Crystal; Space group; System; Functional; Remark; Result
GaP; -; Arᵢ defect; DD-RSH-CAM; -; "closest argon–gallium distance, charge state +2 2.43 angstrom; closest argon–gallium distance, charge state 0 2.52 angstrom"
lone indium adatom on otherwise adsorbate-free β-Mo₂N(001); -; -; RPBE; the same calculation in r2SCAN+rVV10 missed its lab check on barriers; Ea for hopping along the fast-diffusion direction 0.399 eV
ZrHfO₄; Pc, monoclinic; Ga_Hf–Ta_Hf, polar orthorhombic phase, Hf and Zr in alternate (001) planes, charge -1, spin 1/2, about C1 symmetry, nucleus: O with 1 Ga at 2.06 Å, 2 Zr at 2.16 to 2.29 Å and 1 Ta at 2.25 Å, 2.25 Å from the atom with the most spin; r2SCAN on HSE06 geometries; in a test radical the isotropic part was over 25% off the all-electron value; "isotropic hyperfine interaction with the oxygen-17 nucleus -3.53 MHz; anisotropic part b of the ¹⁷O hyperfine interaction (A∥ = a_iso + 2b) -3.67 MHz"
the reaction cyclo[CH2CH2CH2CHCHCH]* → chd* + H* on Pt(111); -; chd: 1,3-cyclohexadiene; optB88-vdW//rev-vdW-DF2; not checked against measurements; reaction energy for separately adsorbed reactants and products -0.03 eV
zinc-blende GaAs; F-43m; O on As's site, charge +1, C3v symmetry, atom: the defect's O, with 3 Ga as neighbours; r2SCAN; -; "Einstein frequency along the stiffest axis (all other atoms fixed) 381 cm⁻¹; Einstein-oscillator wavenumber ν̃_E for one atom vibrating along its second-stiffest axis in an otherwise rigid lattice 380 cm⁻¹; lowest vibrational wavenumber from the single-atom partial Hessian (all other atoms frozen) 251 cm⁻¹"
monoclinic ZrO₂; P2₁/c, monoclinic; N_O–Nb_Zr, charge +1, spin 1/2, on the O site with 3 Zr at a mean 2.09 Å, about C1 symmetry, nucleus: Zr with 6 O at 2.06 to 2.25 Å and 1 N at 2.19 Å, 2.19 Å from the atom with the most spin; r2SCAN on HSE06 geometries; "hardly checked against measurements for such a metal; this charge is never the stable one; the isotropic part lacks core polarization; in a test radical the isotropic part was over 25% off the all-electron value"; ⁹¹Zr anisotropic hyperfine coupling constant b (A∥ = a + 2b) -1.18 MHz
tetragonal TiPbO₃; -; Mn_Pb defect; r2SCAN; this charge state isn't settled; "closest manganese–oxygen distance, charge state 0 1.89 angstrom; Mn displacement from the ideal lattice site, charge state 0 1.34 angstrom"
amorphous GaZnO_x (Ga/Zn = 5/1); -; "O atom (bonded to 2 Ga and 1 Zn; 2.24 Å from the defect) at interstitial H (charge +1; as a hydroxyl; nearest metals Ga at 2.3 Å, Zn at 2.3 Å, Ga at 2.6 Å, Ga at 2.7 Å and Ga at 2.8 Å)"; r2SCAN; "not checked against measurements; a learned potential made the glass; includes a lasting rearrangement of the glass; without the cell's charged background, about 0.2 eV higher per unit of positive charge; with the core hole its sign may differ"; "O 1s XPS binding energy shift (initial-state approximation) referenced to the mean of all O sites in the defect-free film -0.32 eV; O 1s binding energy shift without final-state effects, relative to the same atom in the absence of the defect -0.09 eV"
hydroxylated wurtzite ZnO(0001), with 5.6 bridging OH per nm²; -; "surface Zn atom (bonded to 4 O; 1.3 Å below the adsorbate-free surface's top heavy atom; one of 2 alike) beside intact adsorbed H2O, coverage 0.92 per nm²"; r2SCAN ΔSCF on r2SCAN+rVV10 geometries; "the slab has an unscreened polarization field; a bond of the surface opens"; final-state relaxation term in BE(Zn 2p3/2) − BE(substrate Zn 2p3/2) 0.21 eV
amorphous In-Ga-Zn oxide (In:Ga:Zn = 2:3:1); -; "Ga atom (bonded to 5 O; to 4 O without the defect; 2.62 Å from the defect) at interstitial H (charge -1; as a hydroxyl; nearest metals In at 2.6 Å, Ga at 2.6 Å, In at 2.7 Å, Ga at 2.8 Å and In at 2.8 Å)"; r2SCAN; "such values missed their lab check; a learned potential made the glass; metals trap two of the electrons, and in HSE06 such forms are almost never as stable as charge +1; includes a lasting rearrangement of the glass"; "⁷¹Ga quadrupolar coupling constant C_Q 17.2 MHz; quadrupolar asymmetry parameter ηQ 0.61"
decomposition of surface-bound SiCl₄ to surface-bound SiCl₃ and Cl on Si-terminated Mo₃Si(110) bearing an Cl precoverage of 7.4 per nm²; -; 1.35 nm² cell; r2SCAN+rVV10//rev-vdW-DF2; "the same calculation in rev-vdW-DF2 missed its lab check on clean surfaces' barriers; the layer rearranges into a higher form than its reference, and a lower one may exist; the clean surface's value is doubtful"; ETS(covered) − ETS(clean), both relative to the gas phase 1.66 eV
gas-phase conversion of SnCl₂ to Sn(PH₂)Cl via protonolysis by PH₃ with release of HCl; -; -; ωB97X-D3(BJ); -; "Δ‡S at 298 K and 1 bar (singlet PES, referenced to separated reactants) -143.1 J/(mol K); zero-point vibrational energy contribution to the enthalpy of activation from separated reactants along the singlet path -3.5 kJ mol⁻¹"
amorphous In-Ga-Zn oxide (In:Ga:Zn = 2:1:3); -; "O atom (bonded to 4 Zn; 2.92 Å from the defect) at an O vacancy (charge +2; the missing O was bonded to 1 In, 1 Ga and 2 Zn; nearest metals Zn at 2.1 Å, Zn at 2.3 Å, In at 2.4 Å, Ga at 2.4 Å and Zn at 3.3 Å)"; r2SCAN; "not checked against measurements; a learned potential made the glass; without the cell's charged background, about 0.2 eV higher per unit of positive charge; with the core hole its sign may differ"; "O 1s XPS binding energy shift (initial-state approximation) referenced to the mean of all O sites in the defect-free film 0.13 eV; O 1s binding energy shift without final-state effects, relative to the same atom in the absence of the defect 0.34 eV"
centrosymmetric tetragonal P42/nmc ZrO₂ with S on 1.56% of the anion positions; -; stress-free, Zr32O63S cell; r2SCAN+rVV10; the tetragonal cell is distorted, and is tetragonal only on average; "density 5.996 g/cm3; effective phonon frequency of the polar modes 200 cm⁻¹"
the reaction Ni(CH2CHCH2)(Cp)* → Ni(CH2CCH2)(Cp)* + H* on Si-terminated NiSi2(111) precovered with 15.6 Ni per nm²; -; 1.15 nm² cell; RPBE//rev-vdW-DF2; "it binds differently on the clean surface; the clean surface's value is doubtful"; ETS(covered) − ETS(clean), both relative to the gas phase 0.24 eV
low quartz (SiO₂); -; P_Si–S_O, in its lowest form at each charge; HSE06; not checked against measurements; "shift of the defect formation energy on -1.5% hydrostatic volume change, q = -1, Fermi level pinned at the valence band maximum 106 meV; shift of the defect formation energy on +1.5% hydrostatic volume change, q = -1, Fermi level pinned at the valence band maximum -101 meV; ΔE_form (-2% biaxial strain, (001) plane, q = -1, EF at VBM) 208 meV; change in defect formation energy at -1% strain under uniaxial stress along [100] for charge state -1, most favorable orientation, Fermi level at the VBM 36 meV; change in defect formation energy at +1% strain under uniaxial stress along [100] for charge state -1, most favorable orientation, Fermi level at the VBM -88 meV"
silicon-rich a-SiN:H ([H] = 13 at.%, cell composition Si₅₂N₅₆H₁₆); -; reaction Si-Si + NH3 → Si-NH2 + H-Si of one molecule with one Si-Si bond, mean over 3 typical bonds; rev-vdW-DF2 on r2SCAN+rVV10 geometries; "barely checked against measurements; the glass is a bond-switching model; probably about 0.2 eV too low, to judge by coupled cluster on molecules; many such bonds gave no path; at some sites a higher saddle may lie on the way"; energy of the transition state with respect to the separated reactants (free molecule and glass) 2.50 eV
clean (110) surface of tungsten; -; "C atom (bonded to 3 H and N; one of 2 alike) of intact adsorbed HNMe2, coverage 0.88 per nm²"; r2SCAN+rVV10; -; "shortest C–H bond length 1.09 angstrom; longest C–H bond 1.10 angstrom; d(C–N) 1.48 angstrom; vertical distance above the highest heavy atom of the adsorbate-free surface 3.1 angstrom"
bromine-covered silicon (001) 2×1 surface; -; neutral Sn atom on Si's site, 2.36 nm² cell; r2SCAN+rVV10; this method missed its lab check; E_seg, 9th → 6th layer (negative if favorable) -0.01 eV
amorphous mixed oxide of indium, gallium and zinc in the atomic proportions 3:1:1; -; "O atom (neighbours Ga at 1.85 Å (which has 5 O), Zn at 2.06 Å (5 O), In at 2.11 Å (4 O), In at 2.20 Å (6 O); 3.53 Å from the defect) at an O vacancy holding one H (charge 0; as H on metal; the missing O was bonded to 3 In; nearest metals In at 2.0 Å, In at 2.1 Å, In at 2.1 Å, Ga at 3.5 Å and In at 3.8 Å)"; HSE06 on r2SCAN geometries; "a learned potential made the glass; it may ionize in a larger cell; this form is never the stable one in HSE06"; "s-projected atomic spin population (PAW sphere) 0.013 electrons; p-electron spin moment of the atom within its PAW sphere 0.075 electrons"
perovskite SrHfO₃:Cd (1 Cd_Sr per 8 f.u.); -; stress-free, space group P-4m2, pseudocubic axes a ≤ b ≤ c, single domain at 0 K and fixed strain; PBEsol; the same calculation in r2SCAN+rVV10 missed its lab check; "orientationally averaged static dielectric constant 45.9; static k-value in the a direction 43.7; total (electronic + ionic) dielectric constant along b 43.7; static relative permittivity along the c axis 50.1"
cubic diamond (C); -; Be_C–Ge_C, charge -1, spin 1/2, about C3v symmetry, nucleus: C with 4 C at 1.53 to 1.56 Å, 3.77 Å from the atom with the most spin, mean of 3 alike; DD-PBE0 on HSE06 geometries; -; "¹³C Fermi contact term a 19.1 MHz; anisotropic ¹³C HFC A_aniso (A∥ = A_iso + 2A_aniso) 2.94 MHz; Voronoi spin population of the atom 0.025 electrons"
HCl-adsorbed rutile GeO₂(110) (surface density 0.9 HCl nm⁻², no preadsorbed species); -; 1.07 nm² cell; r2SCAN+rVV10; "from a provisional projection; sensitive to the slab's thickness"; "⟨ICOHP⟩ of intact Ge–O back bonds, before modification, surface Ge sites taking up 1 added Cl -6.25 eV; final-state average ICOHP of the unbroken back bonds to O of surface Ge atoms having 1 added Cl neighbors -5.26 eV"
GB diffusion of N in the Σ5 (310)[001] symmetric tilt GB of fcc Rh; -; -; PBEsol; the same calculation in r2SCAN missed its lab check; "diffusion barrier of interstitial N along [001] 0.55 eV; diffusion barrier of interstitial N along [1-30] 1.00 eV"